Calculations on Th₂Ni₃IrGe₄ [P4mm, No. 99] with DFT-r2SCAN yield a magnetic moment of 0.00 μ_B/atom.